| Compound | Case | Method | Remark | Result |
|---|---|---|---|---|
| bare Co(0001) | reaction CoCp(CO)2 → Co(C5H5)(CO)* + CO* (CoCp(CO)2 = dicarbonyl(cyclopentadienyl)cobalt) at a full inhibitor layer of aniline (bound by aniline → C6H6N* + ½ H2; 2.0 per nm²), 1.47 nm² cell | optB88-vdW//r2SCAN+rVV10 | not checked against measurements; the inhibitors move aside, over an unknown barrier | reaction energy (from the separated reactants to the adsorbed products) -2.73 eV |
| AlN(0001), with NH2 on three in four of the top Al atoms and NH3 on the rest, carrying the product of N-H* + MoOCl4 → N-MoOCl3* + HCl | reaction MoOCl3* + H2 → MoHOCl2* + HCl, 1.00 nm² cell | HSE06-D3(BJ)//r2SCAN+rVV10 | not checked against measurements; the polar slab has an unscreened field; the precursor's own reaction is doubtful | reaction energy (from the separated reactants to the adsorbed products) 0.31 eV; reaction energy (from the separated reactants to the separated products) 0.71 eV; desorption energy of the gaseous product 0.40 eV |
| amorphous MoO3 with an OH density of 4.1 nm⁻², as a model of native Mo oxide | reaction O-[C4H12NSi]* + HfCl4 → O-HfCl3* + [C4H12NSi]Cl at a full inhibitor layer of bis(dimethylamino)dimethylsilane (bound by SiMe2(NMe2)2 + H* → SiC4H12N* + C2H7N; 2.0 per nm²), less one molecule per cell,, in-plane cell area 1.46 nm² | HSE06-D3(BJ)//r2SCAN+rVV10 | not checked against measurements; a surface atom is drawn up, over an unknown barrier; one patch of a glass that a learned potential made; the reference layer relaxed to a lower form | reaction energy (from the separated reactants to the adsorbed products) -0.85 eV; reaction energy (from the separated reactants to the separated products) -0.24 eV |
| pristine Mo(110) | reaction C4H10N* → C4H9* + HN* at a full inhibitor layer of butylamine (bound by BuNH2 → C4H10N* + ½ H2; 5.9 per nm²), in-plane cell area 1.54 nm² | optB88-vdW//r2SCAN+rVV10 | r2SCAN+rVV10 missed its lab check on layers' densities and losses; the products may lie far above their lowest places | reaction energy (to the adsorbed products) -0.30 eV |
| pristine Cu(111) | reaction Ru(tmm)(CO)3 → Ru(CO)3* + tmm* (Ru(tmm)(CO)3 = tricarbonyl(trimethylenemethane)ruthenium) at a full inhibitor layer of p-toluidine (bound by toluidine → C7H8N* + ½ H2; 4.0 per nm²), less one molecule per cell,, in-plane cell area 1.48 nm² | rev-vdW-DF2//r2SCAN+rVV10 | not checked against measurements; the inhibitors move aside, over an unknown barrier | reaction energy (from the separated reactants to the adsorbed products) 0.19 eV |
| amorphous HfO2 surface bearing 6.7 OH groups per nm² | reaction HfCl4 → HfCl3* + Cl* at a full inhibitor layer of butanoic acid (bound by nPrCOOH + OH* → C4H7O2* + H2O; 5.0 per nm²), in-plane cell area 1.19 nm² | rev-vdW-DF2//r2SCAN+rVV10 | not checked against measurements; in the adsorbed product the ligand only bridges to the surface; one patch of a glass that a learned potential made; other bonds change too; the inhibitors move aside, over an unknown barrier | reaction energy (from the separated reactants to the adsorbed products) -0.27 eV |
| pristine Ru(0001) | reaction Mn(EtCp)2 → Mn(EtCp)* + EtCp* (Mn(EtCp)2 = bis(ethylcyclopentadienyl)manganese), in-plane cell area 1.01 nm² | r2SCAN+rVV10 | not checked against measurements; the gas's spin state is unsure | reaction energy (from the separated reactants to the adsorbed products) -5.25 eV |
| a-Si3N4 with 4.3 NH2/nm² and 4.3 NH/nm² | reaction C4H7O2* + H2O → nPrCOOH + OH* at a full inhibitor layer of butanoic acid (bound by nPrCOOH + NH2* → C4H7O2* + NH3; 4.3 per nm²), in-plane cell area 1.16 nm² | ωB97M-V//r2SCAN+rVV10 | r2SCAN+rVV10 missed its lab check on layers' densities and losses; its edge-sharing tetrahedra may be unusually reactive; one patch of a glass that a learned potential made; the slab has a lower form | reaction energy (from the separated reactants to the adsorbed products) -0.34 eV; reaction energy (from the separated reactants to the separated products) 0.30 eV; desorption energy of the gaseous product 0.64 eV |
| amorphous WO3 with 4.1 OH per nm² (a model of tungsten's native oxide) | reaction O-H* + Mo(MeCp)(CO)2(NO) → O-Mo(CO)2(NO)* + MeCpH (Mo(MeCp)(CO)2(NO) = dicarbonyl(methylcyclopentadienyl)(nitrosyl)molybdenum), 1.46 nm² cell | rev-vdW-DF2//r2SCAN+rVV10 | not checked against measurements; one patch of a glass that a learned potential made | reaction energy (from the separated reactants to the adsorbed products) -0.46 eV; reaction energy (from the separated reactants to the separated products) 0.23 eV; desorption energy of the gaseous product 0.70 eV |
| pristine Pt(111) | reaction HfCp(NMe2)3 → Hf(C5H5)(NMe2)2* + NMe2* (HfCp(NMe2)3 = (cyclopentadienyl)tris(dimethylamido)hafnium), in-plane cell area 1.07 nm² | rev-vdW-DF2//r2SCAN+rVV10 | not checked against measurements; its electronic state is in doubt; other bonds change too | reaction energy (from the separated reactants to the adsorbed products) -2.54 eV |
| α-cristobalite SiO2(101) with 4.9 Cl per nm² | reaction MoCl5 → MoCl4* + Cl* (opening one of the surface's Si-O bonds), 1.63 nm² cell | optB88-vdW//r2SCAN+rVV10 | not checked against measurements | reaction energy (from the separated reactants to the adsorbed products) 1.35 eV |
| clean TiN(100) | reaction MoCl5 → MoCl4* + Cl* at a full inhibitor layer of pentanenitrile (bound by BuCN → C5H8N* + ½ H2; 2.8 per nm²), less one molecule per cell,, in-plane cell area 1.78 nm² | rev-vdW-DF2//r2SCAN+rVV10 | not checked against measurements; its electronic state is in doubt | reaction energy (from the separated reactants to the adsorbed products) -4.97 eV |
| pristine W(110) | reaction [C4H7O]* + MoF6 → F* + [C4H7O]MoF5* at a full inhibitor layer of butanal (bound by butanal → C4H7O* + ½ H2; 4.0 per nm²), in-plane cell area 1.48 nm² | r2SCAN+rVV10 | not checked against measurements | reaction energy (from the separated reactants to the adsorbed products) -1.93 eV |
| Si(100)-(2×1):H with one H per dimer atom | reaction NiCp2 → NiC10H10* (in which the surface's Si-Si bond parts; NiCp2 = bis(cyclopentadienyl)nickel), in-plane cell area 1.18 nm² | r2SCAN+rVV10 | not checked against measurements | reaction energy (from the separated reactants to the adsorbed products) -0.82 eV |
| OH-covered wurtzite CoO(0001) (5.7 bridging OH/nm²) as a model for the native oxide on Co | reaction Ru(cymene)(chd) → C16H21Ru* + H* (by C-H scission, and then H2O leaves to the gas, taking the surface's OH with it; Ru(cymene)(chd) = (1,3-cyclohexadiene)(p-cymene)ruthenium), in-plane cell area 1.40 nm² | HSE06-D3(BJ)//r2SCAN+rVV10 | not checked against measurements | reaction energy (from the separated reactants to the adsorbed products) -0.54 eV; reaction energy (from the separated reactants to the separated products) 0.67 eV; desorption energy of the gaseous product 1.21 eV |
| Ge(100)-(2×1):H with one H per dimer atom | reaction MoCl5 → MoCl4* + Cl*, in-plane cell area 1.28 nm² | r2SCAN+rVV10 | not checked against measurements | reaction energy (from the separated reactants to the adsorbed products, with the surface annealed) -0.92 eV |
| adsorbate-free (010) face of NiSi (Miller indices referred to the Pnma cell with b shortest) | reaction Mo(CO)6 → Mo(CO)5* + CO*, in-plane cell area 1.13 nm² | rev-vdW-DF2//r2SCAN+rVV10 | not checked against measurements; the slab has a lower form | reaction energy (from the separated reactants to the adsorbed products) -1.79 eV |
| Cu2O(100) with 5.6 bridging OH per nm² (a model of copper's native oxide), carrying the product of O-H* + Ru(dmpd)2 → O-Ru(dmpd)* + Hdmpd | reaction Ru(dmpd)* + H2 → RuH* + Hdmpd, in-plane cell area 1.43 nm² | HSE06-D3(BJ)//r2SCAN+rVV10 | not checked against measurements; the precursor's own reaction is doubtful; the reference surface relaxed to a lower form | reaction energy (from the separated reactants to the adsorbed products) -0.17 eV; reaction energy (from the separated reactants to the separated products) 2.27 eV; reaction energy (from the separated reactants to the separated products, with the surface annealed) 2.14 eV; desorption energy of the gaseous product 2.43 eV |
| hydroxylated wurtzite ZnO(0001), with 5.6 bridging OH per nm² | reaction MoO2Cl2 → MoO2Cl* + Cl* at a full inhibitor layer of (dimethylamino)trimethylsilane (bound by SiMe3(NMe2) + H* → SiC3H9* + C2H7N; 2.8 per nm²), 1.44 nm² cell | rev-vdW-DF2//r2SCAN+rVV10 | not checked against measurements; a product has no bond to the surface, and might desorb; a surface atom is drawn up, over an unknown barrier; the polar slab has an unscreened field | reaction energy (from the separated reactants to the adsorbed products) -0.50 eV |
| amorphous-like RuO2 layer on Ru(0001) with 3.8 surface OH per nm² (modelling Ru's native oxide) | reaction C2H3O2* → C2H3O* + O* at a full inhibitor layer of acetic acid (bound by AcOH + OH* → C2H3O2* + H2O; 3.8 per nm²), in-plane cell area 1.57 nm² | RPBE//r2SCAN+rVV10 | r2SCAN+rVV10 missed its lab check on layers' densities and losses; its electronic state is in doubt; one patch of a glass that a learned potential made; the products may lie far above their lowest places | reaction energy (to the adsorbed products) 1.83 eV |
| hydroxyl-covered hexagonal La2O3(0001) (OH coverage 10.0 nm⁻²) | reaction Ru(tmm)(CO)3 → RuC7H6O3* (in which the surface's O-H bond parts; Ru(tmm)(CO)3 = tricarbonyl(trimethylenemethane)ruthenium) at a full inhibitor layer of aniline (bound by aniline + OH* → C6H6N* + H2O; 3.3 per nm²), less one molecule per cell,, in-plane cell area 1.20 nm² | ωB97M-V//r2SCAN+rVV10 | not checked against measurements; other bonds change too; the slab has a lower form; the surface has many forms, and lower ones may exist | reaction energy (from the separated reactants to the adsorbed products) -0.59 eV |
| uncovered WC(0001) terminated by W | reaction MoO2Cl2 → MoOCl* + O* + Cl* (in which further bonds part too), in-plane cell area 0.88 nm² | rev-vdW-DF2//r2SCAN+rVV10 | not checked against measurements; other bonds change too | reaction energy (from the separated reactants to the adsorbed products, with the surface annealed) -5.62 eV |
| Si-OH/Ge-H-terminated Si0.5Ge0.5(100), every dimer having OH on its Si and H on its Ge, on alternate sides of the row | reaction O-[C3H9Si]* + HfCl4 → O-HfCl3* + [C3H9Si]Cl at a full inhibitor layer of (dimethylamino)trimethylsilane (bound by SiMe3(NMe2) + H* → SiC3H9* + C2H7N; 3.3 per nm²), in-plane cell area 1.22 nm² | r2SCAN+rVV10 | not checked against measurements; one random arrangement of the alloy | reaction energy (from the separated reactants to the adsorbed products) 1.76 eV; reaction energy (from the separated reactants to the separated products) 0.09 eV |
| a-Ta2O5 (4.7 OH nm⁻²) bearing Ru(chd)(CO)2* from Ru(chd)(CO)3 → Ru(chd)(CO)2* + CO | reaction Ru(chd)(CO)2* + H2 → Ru(chd)(CO)(H2)* + CO, in-plane cell area 1.27 nm² | HSE06-D3(BJ)//r2SCAN+rVV10 | not checked against measurements; one patch of a glass that a learned potential made; the precursor's own reaction is doubtful; the slab has a lower form | reaction energy (from the separated reactants to the adsorbed products) 0.95 eV; reaction energy (from the separated reactants to the separated products) 1.35 eV; desorption energy of the gaseous product 0.39 eV |